With HSE06 hybrid DFT, we obtain for the Re_Mg defect in MgO (defect charge of -1) an on-site IFC of Re (isotropic) of 24.6 eV/Å².